DFT results

compound, case, theory, remark, result
"amorphous multicomponent oxide with In, Ga and Zn cations in a mole ratio of 1:2:1", "In atom (bonded to 5 O; 3.00 Å from the defect) at interstitial H (charge +1; as a hydroxyl; nearest metals Ga at 2.3 Å, Ga at 2.6 Å, In at 2.7 Å, Ga at 2.8 Å and In at 3.0 Å)", DFT (r2SCAN), "such values missed their lab check, which had only other elements; a learned potential made the glass", QCC C_Q for In-115 371 MHz; asymmetry parameter η of the electric field gradient tensor 0.43
amorphous indium-gallium oxide (2:1 In:Ga), "In atom (bonded to 4 O and 1 H; to 5 O without the defect; 1.82 Å from the defect) at an O vacancy with one H 4.3 Å away (charge -1; as H on metal; the missing O was bonded to 2 In and 1 Ga; the metals nearest to the vacant site are In at 1.8 Å, In at 2.0 Å, In at 2.2 Å, In at 2.3 Å and In at 3.8 Å)", LAK on r2SCAN geometries, "such values missed their lab check, which had only other elements; a learned potential made the glass; it may ionize in a larger cell; metals trap two of the electrons, and in HSE06 such forms are almost never as stable as charge +1", QCC C_Q for In-115 -136 MHz
"amorphous multicomponent oxide with In, Ga and Zn cations in a mole ratio of 5:1:3", "In atom (bonded to 6 O at 2.11 to 2.34 Å), defect-free, quenched sample 5", HSE06 on r2SCAN geometries, "such values missed their lab check, which had only other elements; a learned potential made the glass", QCC C_Q for In-115 -118 MHz
"amorphous multicomponent oxide with In, Ga and Zn cations in a mole ratio of 10:1:1", "In atom (bonded to 6 O; 3.37 Å from the defect) at an O vacancy holding one H (charge +1; as H on metal; the missing O was bonded to 4 In; nearest metals In at 2.1 Å, In at 2.1 Å, In at 2.5 Å, In at 2.9 Å and Zn at 3.7 Å)", HSE06 on r2SCAN geometries, "such values missed their lab check, which had only other elements; a learned potential made the glass", QCC C_Q for In-115 -214 MHz
amorphous indium-zinc oxide (2:1 In:Zn), "In atom (bonded to 6 O; 2.48 Å from the defect) at interstitial H (charge +1; as a hydroxyl; nearest metals Zn at 2.4 Å, In at 2.5 Å, Zn at 2.5 Å, In at 2.9 Å and Zn at 3.1 Å)", HSE06 on r2SCAN geometries, "such values missed their lab check, which had only other elements; a learned potential made the glass", QCC C_Q for In-115 -121 MHz
amorphous In-Ga oxide (In:Ga = 1:1), "In atom (bonded to 6 O; to 7 O without the defect; 2.26 Å from the defect) at an O vacancy holding one H (charge +1; as H on metal; the missing O was bonded to 2 In and 2 Ga; nearest metals Ga at 1.6 Å, In at 2.2 Å, In at 2.3 Å, Ga at 2.6 Å and Ga at 3.6 Å)", LAK on r2SCAN geometries, "such values missed their lab check, which had only other elements; a learned potential made the glass", QCC C_Q for In-115 -93 MHz
"amorphous multicomponent oxide with In, Ga and Zn cations in a mole ratio of 3:1:1", "In atom (bonded to 6 O; 3.62 Å from the defect) at an O vacancy with one H 2.8 Å away (charge -1; as H on metal; the missing O was bonded to 3 In and 1 Ga; the metals nearest to the vacant site are Ga at 1.4 Å, In at 2.0 Å, In at 2.5 Å, In at 3.6 Å and Ga at 3.9 Å)", HSE06 on r2SCAN geometries, "such values missed their lab check, which had only other elements; a learned potential made the glass; metals trap two of the electrons, and in HSE06 such forms are almost never as stable as charge +1", QCC C_Q for In-115 -118 MHz
amorphous In-Ga-Zn oxide (In:Ga:Zn = 2:1:2), "In atom (bonded to 5 O; 3.04 Å from the defect) at interstitial H (charge -1; as a hydroxyl; nearest metals Zn at 2.4 Å, In at 2.5 Å, Zn at 2.6 Å, Zn at 3.0 Å and In at 3.0 Å)", LAK on r2SCAN geometries, "such values missed their lab check, which had only other elements; a learned potential made the glass; it may ionize in a larger cell; metals trap two of the electrons, and in HSE06 such forms are almost never as stable as charge +1; includes a lasting rearrangement of the glass", QCC C_Q for In-115 190 MHz
a-InGaZnO4 cooled at a rate of 270 × 10¹² K/s, "In atom (bonded to 5 O; 2.06 Å from the defect) at an O vacancy (charge +2; the missing O was bonded to 1 In and 2 Ga; nearest metals Ga at 2.0 Å, In at 2.1 Å, In at 2.8 Å, Ga at 3.0 Å and Ga at 3.1 Å)", LAK on r2SCAN geometries, "such values missed their lab check, which had only other elements; a learned potential made the glass", QCC C_Q for In-115 246 MHz
amorphous In2O3, "In atom (bonded to 4 O; 3.78 Å from the defect) at interstitial H (charge -1; as H on metal; nearest metals In at 1.7 Å, In at 3.1 Å, In at 3.1 Å, In at 3.2 Å and In at 3.5 Å)", LAK on r2SCAN geometries, "such values missed their lab check, which had only other elements; a learned potential made the glass; usually not the lowest form at this charge; includes a lasting rearrangement of the glass", QCC C_Q for In-115 274 MHz
amorphous In-Ga oxide (In:Ga = 3:1), "In atom (bonded to 6 O; 3.56 Å from the defect) at interstitial H (charge -1; as a hydroxyl; nearest metals In at 2.4 Å, In at 2.6 Å, In at 2.8 Å, In at 2.8 Å and In at 3.5 Å)", LAK on r2SCAN geometries, "such values missed their lab check, which had only other elements; a learned potential made the glass; it may ionize in a larger cell; metals trap two of the electrons, and in HSE06 such forms are almost never as stable as charge +1; includes a lasting rearrangement of the glass", QCC C_Q for In-115 169 MHz
amorphous indium-zinc oxide (1:2 In:Zn), "In atom (bonded to 5 O at 2.11 to 2.19 Å), defect-free, quenched sample 7", DFT (r2SCAN), "such values missed their lab check, which had only other elements; a learned potential made the glass", QCC C_Q for In-115 167 MHz; asymmetry parameter η of the electric field gradient tensor 0.67
amorphous indium-zinc oxide (5:1 In:Zn), "In atom (neighbours O at 2.04, 2.10, 2.12, 2.13 and 2.15 Å; nearest metal In at 3.19 Å; 2.6 Å from the defect) at interstitial H (charge +1; as a hydroxyl; nearest metals In at 2.6 Å, In at 2.8 Å, In at 2.9 Å, In at 2.9 Å and In at 3.1 Å)", DFT (r2SCAN), "such values missed their lab check, which had only other elements; a learned potential made the glass", QCC C_Q for In-115 -140 MHz; asymmetry parameter η of the electric field gradient tensor 0.88
amorphous In-Ga-Zn oxide (In:Ga:Zn = 2:3:1), "In atom (bonded to 6 O at 2.11 to 2.24 Å), defect-free, quenched sample 6", DFT (r2SCAN), "such values missed their lab check, which had only other elements; a learned potential made the glass", QCC C_Q for In-115 -114 MHz; asymmetry parameter η of the electric field gradient tensor 0.53
"amorphous multicomponent oxide with In, Ga and Zn cations in a mole ratio of 4:1:1", "In atom (bonded to 6 O; 2.66 Å from the defect) at interstitial H (charge -1; as a hydroxyl; nearest metals In at 2.6 Å, In at 2.7 Å, In at 2.7 Å, In at 3.0 Å and In at 3.1 Å)", HSE06 on r2SCAN geometries, "such values missed their lab check, which had only other elements; a learned potential made the glass; it may ionize in a larger cell; metals trap two of the electrons, and in HSE06 such forms are almost never as stable as charge +1", QCC C_Q for In-115 -142 MHz
amorphous In-Ga oxide (In:Ga = 1:2), "In atom (with a share of the trapped electrons; neighbours O at 2.15, 2.21, 2.26, 2.41 and 2.58 Å; nearest metal Ga at 2.79 Å; 1.75 Å from the defect) at an O vacancy (charge 0; the missing O was bonded to 2 In and 1 Ga; nearest metals Ga at 1.5 Å, In at 1.8 Å, In at 2.3 Å, Ga at 3.4 Å and Ga at 3.4 Å)", LAK on r2SCAN geometries, "such values missed their lab check, which had only other elements; a learned potential made the glass", QCC C_Q for In-115 -312 MHz; asymmetry parameter η of the electric field gradient tensor 0.80
"amorphous multicomponent oxide with In, Ga and Zn cations in a mole ratio of 5:1:6", "In atom (neighbours O at 2.04, 2.09, 2.14, 2.16 and 2.29 Å; nearest metal In at 3.07 Å; 2.15 Å from the defect) at an O vacancy (charge +2; the missing O was bonded to 3 In; nearest metals In at 2.1 Å, In at 2.3 Å, In at 2.4 Å, In at 3.0 Å and In at 3.2 Å)", LAK on r2SCAN geometries, "such values missed their lab check, which had only other elements; a learned potential made the glass", QCC C_Q for In-115 -227 MHz; asymmetry parameter η of the electric field gradient tensor 0.71
"amorphous multicomponent oxide with In, Ga and Zn cations in a mole ratio of 3:2:1", "In atom (bonded to 5 O; 3.95 Å from the defect) at an O vacancy holding one H (charge -1; as H on metal; the missing O was bonded to 2 In, 1 Ga and 1 Zn; nearest metals Ga at 2.1 Å, In at 2.1 Å, Zn at 2.5 Å, In at 2.5 Å and In at 3.6 Å)", HSE06 on r2SCAN geometries, "such values missed their lab check, which had only other elements; a learned potential made the glass; metals trap two of the electrons, and in HSE06 such forms are almost never as stable as charge +1; includes a lasting rearrangement of the glass", QCC C_Q for In-115 260 MHz
"amorphous multicomponent oxide with In, Ga and Zn cations in a mole ratio of 2:1:3", "In atom (bonded to 6 O at 2.12 to 2.38 Å), defect-free, quenched sample 6", HSE06 on r2SCAN geometries, "such values missed their lab check, which had only other elements; a learned potential made the glass", QCC C_Q for In-115 183 MHz
amorphous indium-zinc oxide (1:1 In:Zn), "In atom (bonded to 5 O at 2.11 to 2.18 Å), defect-free, quenched sample 6", HSE06 on r2SCAN geometries, "such values missed their lab check, which had only other elements; a learned potential made the glass", QCC C_Q for In-115 140 MHz
"amorphous multicomponent oxide with In, Ga and Zn cations in a mole ratio of 1:4:1", "In atom (bonded to 5 O and 1 H; to 6 O without the defect; 2.30 Å from the defect) at an O vacancy holding one H (charge +1; as H on metal; the missing O was bonded to 1 In, 2 Ga and 1 Zn; nearest metals Ga at 1.8 Å, In at 2.3 Å, Ga at 2.8 Å, Zn at 2.9 Å and Zn at 3.2 Å)", DFT (r2SCAN), "such values missed their lab check, which had only other elements; a learned potential made the glass", QCC C_Q for In-115 -320 MHz; asymmetry parameter η of the electric field gradient tensor 0.49